| compound | symmetry | case | functional | isotropic HFCC of ⁷Li [MHz] | anisotropic ⁷Li hyperfine constant b (A∥ = a + 2b) [MHz] | e²qQ/h for ⁷Li [MHz] | EFG asymmetry (Vxx − Vyy)/Vzz | Voronoi spin population of the atom [electrons] | p-projected spin magnetization within the atom's PAW sphere [electrons] |
|---|---|---|---|---|---|---|---|---|---|
| β-gallium oxide | C2/m, no. 12 | complex of Li replacing Ga and Zn replacing Ga, charge 0, spin 1/2, on the Ga site with 4 O at a mean 1.84 Å and the Ga site with 4 O at a mean 1.84 Å, about C1 symmetry, nucleus: Li with 4 O at 1.85 to 2.11 Å, part of the defect, 1.93 Å from the atom with the most spin | HSE06 | -2.89 | 2.41 | 0.28 | 0.81 | -0.003 | -0.001 |